Computed values

We ran TASK on interstitial H near the interface of Al2O3 on Si(001) (0.2 Å into the Si from interface 2, the lower (001) face of Si against Al2O3, bonded to 1 O at charge +1, bonded to 1 Si at charge -1) (remark: one site in one model; shallow levels aren't counted) and found that its stable charge state throughout the Si band gap is -1 e. We ran r2SCAN+rVV10 on NF3/α-cristobalite SiO2(101), surface groups: 2.4 OSiMe3 nm⁻² + 2.4 OH nm⁻² (molecular adsorbate, areal density 0.61 nm⁻²) (remark: one of several forms of this termination; at best metastable, as a reacted form is lower in r2SCAN+rVV10) and found that its nearest nonbonded approach of adsorbate F to surface H is 2.24 Å and its maximum adsorption-induced F–N bond length change is 0.008 Å. When the gas-phase dissociative ionization e⁻ + Ir(EtCp)(C2H4) → Ir(EtCp)⁺ + C2H4 + 2 e⁻ is calculated with r2SCAN-D4//ωB97X-D3(BJ) (remark: not checked against measurements), the thermodynamic threshold (T = 0 K) is 9.43 eV. We ran PBEsol + Boltzmann transport with a constant relaxation time on Ir3Ge7 in Im-3m, No. 229 (relaxed using the r2SCAN functional) (remark: the same calculation in r2SCAN missed its lab check on Hall coefficients for a constant mean free path) and found that its ordinary Hall coefficient for ωcτ ≪ 1 at 295 K (RH < 0 for electrons) is 66.8 ×10⁻¹⁰ m³/C. We ran ωB97M-V//ωB97X-D3(BJ) on the reactant complex of the gas-phase abstraction Rh(Me-amd)(CO)2 + H → Rh(CH3NC(CH3)NCH2)(CO)2 + H2 (doublet; Me-amd: N,N'-dimethylacetamidinate) (remark: not checked against measurements) and found that its 298 K enthalpy referenced to the isolated reactants is -108.2 kJ mol⁻¹. When the reaction AcOH → OAc* + H* (by O-H scission, with further changes of bonds; AcOH = acetic acid) on clean C54-TiSi2(001) (1.57 nm² supercell, gas pressure 10 Pa) is calculated with transition-state theory on rev-vdW-DF2//r2SCAN+rVV10 (remark: this method missed its lab check on sticking probabilities; its electronic state is in doubt; other bonds change too; the slab has a lower form), the log10(k_rev/s⁻¹) at 250 °C is 0.7 and the log10 of the reactive sticking coefficient at 250 °C is 0.0. We ran PBE0-D3(BJ)/SMD//B3LYP-D4 on the aqueous cleavage of the Si-O bond of Si(CH3)2(CH2OC(O)(C(CH3)(=CH2)))-OCH2CH3 by acid hydrolysis with H3O⁺ (associative attack at 1 molar etchant, with 3 more water molecules included explicitly) (remark: this method missed its lab check) and found that its complexation free energy at 25 °C (reactant complex minus separated reactants) is 12.7 kJ mol⁻¹, its ΔG‡(TS1) vs. separated reactants (Si–O formation + H transfer, 25 °C) is 69.3 kJ mol⁻¹, its free energy of the adduct intermediate relative to the isolated reactants at 25 °C is 58.4 kJ mol⁻¹, its Gibbs free energy of TS2 (Si–O bond cleavage with H transfer) relative to the separated reactants at 25 °C is 67.3 kJ mol⁻¹ and its ΔG of the product complex vs. separated reactants (25 °C) is 10.3 kJ mol⁻¹. When the gas-phase reaction Si(CH3)2(N(CH3)2)2 + Si(O)(OSiH3)2 → Si(CH3)2(N(CH3)2)(OSi(OSiH3)2(N(CH3)2)) (second reactant: a molecular model of a silanone, which is an Si=O; surface modeled: silica) is calculated with ωB97X-D3(BJ), the Si···N separation in the product after cleavage of this bond is 3.99 Å and the Mayer bond order (MBO) of the cleaved Si–N bond in the product is 0.00. We ran HSE on a vacancy on the silicon sublattice next to nitrogen substituting for carbon (VSi–NC) in 4H-silicon carbide (4H polytype, charge -2, spin 1/2, on the hexagonal site of C and the quasi-cubic site of Si, about C1 symmetry, nucleus: Si with 4 C at 1.83 to 1.90 Å, 1.83 Å from the atom with the most spin, the lower in isotropic coupling's size of 2 such) (remark: the isotropic part lacks core polarization) and found that its smallest-magnitude principal value of the ²⁹Si hyperfine tensor is 30.7 MHz, its intermediate-magnitude principal value of the ²⁹Si hyperfine tensor is 31.4 MHz and its largest-magnitude principal value of the ²⁹Si hyperfine tensor is 33.8 MHz. When the reaction NiCp(NO)(g) + 2 SiH3CH3(g) → NiSi2(s) + 1/3 CpH(g) + 2/3 C2H2(g) + HCN(g) + CO(g) + 10/3 H2(g) + 2 CH3(g) is calculated with ωB97M-V with measured sublimation enthalpies and rev-vdW-DF2's formation energy of the solid (remark: this method missed its lab check), the heat of reaction at 298 K (ΔH) is 2.44 eV. When the intermediate in the aqueous cleavage of the Si-N bond of Si(OH)3-N(SiH3)2 (a cluster model of silicon nitride) by water (helped by H2PO4⁻) (3 further explicit waters, etchant at 1 mol/L, associative path; at this point: adduct) is calculated with B3LYP-D4/C-PCM, the internuclear distance of the scissile Si–N bond to the leaving group is 2.030 Å. When a fluorine interstitial next to a substitutional carbon dopant (F_i–C_Si) in Si (silicon) (charge -1, Cs but nearly C2v symmetry, atom: the defect's F, with 2 Si as neighbours) is calculated with r²SCAN, the largest wavenumber from the one-atom partial Hessian (rest of the lattice frozen) is 332 1/cm, the single-atom vibrational frequency along the axis of intermediate stiffness with all other atoms frozen is 254 1/cm and the Einstein wavenumber along the softest principal axis (all other atoms fixed) is 251 1/cm. We ran RPBE on O at the Rh/TaN coincidence phase boundary, (111) plane of Rh against the Ta-terminated (0001) plane of WC-type TaN (solute coverage 1 atom per 1.00 nm², 16:13 coincidence cell, 13.9° rotation, TaN strained 1.5% and 1.5%) (remark: the same calculation in r2SCAN missed its lab check; an idealized interface, with no sites tried inside the TaN; the conductor would break within itself first) and found that its effect of solute on work of separation, per solute atom, Rice-Wang (positive = cohesion-enhancing, negative = embrittling), TaN-side fracture surface carrying the solute is -3.06 eV. We ran ωB97M-V//ωB97X-D3(BJ) on the gas-phase protolysis Cu(iPr-amd) + N2H4 → Cu(NH2NH) + HiPr-amd (HiPr-amd: N,N'-diisopropylacetamidine, iPr-amd: N,N'-diisopropylacetamidinate) (remark: this method missed its lab check on transition metals' reaction enthalpies) and found that its reaction enthalpy ΔHr (298 K) is 76.4 kJ mol⁻¹, its ΔG of reaction at 100 °C and 1 bar is 68.9 kJ mol⁻¹, its ΔG of reaction at 200 °C and 1 bar is 66.4 kJ mol⁻¹, its ΔG of reaction at 300 °C and 1 bar is 63.8 kJ mol⁻¹ and its ΔG of reaction at 400 °C and 1 bar is 61.1 kJ mol⁻¹. When Si2H6 on an initially clean (100) surface of MgO (molecular adsorbate, areal density 0.71 nm⁻²) is calculated with r2SCAN+rVV10, the adsorption-induced deformation energy of the surface is 0.01 eV, the distortion energy of the adsorbate, E_dist,ads is 0.06 eV, the ΔE_int of the deformed adsorbate and slab is -0.59 eV and the non-local van der Waals contribution to the adsorption energy is -0.25 eV. When an O atom (bonded to 3 In at 2.10 to 2.13 Å) in In-Ga-Zn oxide (amorphous, 4:2:3 metal atomic ratio) (undefected host, quenched structure no. 1) is calculated with r2SCAN with semicore states (remark: such values missed their lab check; a learned potential made the glass), the C_Q(¹⁷O) is 4.34 MHz. We ran RPBE//rev-vdW-DF2 on the reaction Ru(Me-amd)2(CO)* → Ru(Me-amd)2* + CO* on Ru(0001) (Me-amd: N,N'-dimethylacetamidinate) (remark: this method puts whole depositions too far uphill) and found that its energy of reaction with all species adsorbed separately is -0.30 eV. We ran ωB97X-D3(BJ) on gaseous Se(SiMe3)⁺ (triplet, cation of: (trimethylsilyl)selenium) and found that its stockholder (Hirshfeld) charge on Se is 0.49 e, its Hirshfeld charge on the trimethylsilyl ligand is 0.51 e, its Hirshfeld spin density on Se is 1.85 and its Hirshfeld spin population on the trimethylsilyl ligand is 0.14. When the gas-phase reaction Sn(NH2)4 → Sn(NH2)3 + NH2 is calculated with a collision-limit estimate on PBE0-D3(BJ) (remark: not checked against measurements), the upper-bound log10 k(p→∞) at 200 °C, with k in s⁻¹ is -13.2, the upper-bound log10 k(p→∞) at 300 °C, with k in s⁻¹ is -7.7 and the upper-bound log10 k(p→∞) at 400 °C, with k in s⁻¹ is -3.8. When an O vacancy (charge +1; the missing O was bonded to 1 In and 2 Ga; nearest metals Ga at 1.8 Å, Ga at 2.0 Å, In at 2.3 Å, Ga at 3.4 Å and Zn at 3.6 Å) in In-Ga-Zn oxide (amorphous, 2:3:1 metal atomic ratio) is calculated with HSE06 on r2SCAN geometries (remark: not checked against measurements; a learned potential made the glass; this form is never the stable one in HSE06), the rms EPR linewidth ΔB_rms (whole pattern, In, Ga and H hyperfine structure) is 81.0 mT, the standard deviation σ of the entire In, Ga and H hyperfine pattern in ESR after removing the nucleus with the largest contribution is 19.3 mT and the normalized participation ratio of the spin density (~170-atom cell) is 0.036. When an O atom (in C5MoO5; bonded to C, and to 3 Mo of the surface) of the adsorbed product of the step Mo(CO)6 → Mo(CO)5* + CO* on bare Mo(110) surface (coverage = 0.89/nm2) is calculated with r2SCAN+rVV10 (remark: the product may have lower forms), the r(O-C) is 1.35 Å, the minimum O–Mo bond distance to the substrate is 2.27 Å, the longest adsorbate–surface O–Mo bond is 2.35 Å and the vertical position with respect to the top non-H surface atom prior to adsorption is 1.6 Å. We ran PBEsol + defect scattering theory on Cl on Al's site in Al3Zr in I4/mmm (the 4c Al site, D023 structure) (remark: not checked against measurements) and found that its direction-averaged residual resistivity per atomic percent in the dilute limit is 32.1 μΩ cm per at.%. We ran RPBE//rev-vdW-DF2 on the Ni-terminated (100) surface of δ-phase Ni2Si with adsorbed C atoms (lattice axes b < a < c) (surface cell area 1.05 nm²) (remark: not checked against measurements; the surface itself rearranges; may be far too high, as forms that rebuild the surface were set aside) and found that its ΔEf per adsorbate at 7.6 nm^-2 vs. CH4(g) and H2(g), mean is 3.11 eV. When the gas-phase silylation MoH2Cp2 + SiH4 → MoH(SiH3)Cp2 + H2 is calculated with ωB97X-D3(BJ), the Mo–Si internuclear separation for the new bond in the first-listed product is 2.49 Å, the Mayer's bond order for the new molybdenum-silicon bond in the first-listed product is 0.89, the q_Mo (Hirshfeld, product 1) is 0.32 e, the newly formed H–H bond length in the second product is 0.76 Å and the MBO(H–H) for the new bond in product 2 is 1.00. When a hydrogen interstitial next to nitrogen substituting for phosphorus (H_i–N_P) in GaP (gallium(III) phosphide) (global-minimum configuration found for each charge state) is calculated with DD-r2SCAN (remark: not checked against measurements), the relaxation volume of the defect with charge 0 is -6.6 Å3, the rate of change of formation energy with (001) in-plane biaxial tensile strain at charge 0 is 43 meV/%, the rate of change of the formation energy with uniaxial-stress tensile strain along [110], q = 0, lowest value over orientations is -29 meV/% and the strain derivative of the defect formation energy for uniaxial stress along [110] (tensile strain positive), charge state 0, maximum over defect orientations is 71 meV/%. We ran transition-state theory on ωB97M-V//r2SCAN+rVV10 on the reaction O-H* + HfCp2Me2 → O-Hf(C5H5)2Me* + CH4 (HfCp2Me2 = bis(cyclopentadienyl)dimethylhafnium) at a full inhibitor layer of butanethiol (bound by BuSH + OH* → C4H9S* + H2O; 3.3 per nm²), less one molecule per cell, on amorphous HfO2 with 6.7 OH per nm² (1.19 nm² cell, gas at 10 Pa) (remark: not checked against measurements; from a constrained structure, not a true saddle; one patch of a glass that a learned potential made; the top may be a constrained point on the way into the layer; with estimated vibrations) and found that its log10 of the net rate per site in s⁻¹ at 150 °C, ignoring competing reactions is 3.0, its log10 of the net rate per site in s⁻¹ at 250 °C, ignoring competing reactions is 1.9 and its log10 of the net rate per site in s⁻¹ at 350 °C, ignoring competing reactions is 1.2. We ran r2SCAN on HSE06 geometries on a fluorine interstitial next to silicon substituting for gallium (F_i–Si_Ga) in InGaZnO4 (IGZO) in P2/m, No. 10 (Ga and Zn ordered in rows, charge +1, spin 1/2, about C1 symmetry, nucleus: O with 1 Ga at 1.82 Å and 1 Zn at 2.00 Å, with the most spin) (remark: a lower, rearranged state exists) and found that its e²qQ/h for ¹⁷O is -8.47 MHz and its N↑ − N↓ in the atom's Voronoi cell is 0.570 electrons. We ran rev-vdW-DF2 on CH3NCCH adsorbed on the ScSi (010) face terminated by scandium and silicon (c axis shortest, b axis longest) and found that its sum of net atomic Bader charges over the adsorbate is -2.10 e, its work function change upon adsorption at one adsorbate per 1.16 nm² is 0.10 eV and its highest unscaled harmonic adsorbate frequency ω_max is 2990 1/cm. We ran r2SCAN+rVV10 with PBEsol's Born charges and ε∞ on tin-alloyed rutile TiO2 containing 1 Sn in place of Ti per 16 formula units (stress-free, space group Fmmm, the ideal rutile cell's axes a ≤ b, single domain at 0 K and fixed strain) (remark: this method missed its lab check; functionals disagree over twofold along one direction; functionals disagree on whether it's polar; undoped rutile TiO2 comes out much too soft) and found that its smallest principal value of the zero-frequency dielectric tensor is 455, its middle eigenvalue of the static dielectric tensor is 520 and its largest principal zero-frequency dielectric constant is 700. We ran GGA-PBEsol on Ag_3 on clean β-Mo2N(001) (most stable cluster geometry obtained, surface reaction not included) (remark: the same calculation in r2SCAN+rVV10 missed its lab check) and found that its average adatom–adatom binding energy per atom of the cluster, isolated-adatom reference (positive = attractive) is -0.08 eV, its energy per atom above the bulk-metal reference is 0.27 eV and its cluster binding energy per atom with respect to atoms in vacuum (> 0 if bound) is 2.82 eV. When the reaction AlF2I* → AlFI* + F* on Al-terminated Al3Ta(110) is calculated with rev-vdW-DF2, the length of the breaking Al-F bond in the transition state is 2.64 Å, the abs(ν_imag) at the TS, rigid slab is 112 1/cm, the net Bader charge of the adsorbate at the transition state is -1.32 e and the change in forward activation energy on including zero-point energy is -0.03 eV. When Ti(CH3CH(CH3)O)2N adsorbed on N/Ti-terminated TiN(100) is calculated with rev-vdW-DF2, the d_C–O of the adsorbed species is 1.43 Å and the d_Ti–N of the adsorbed species is 1.74 Å.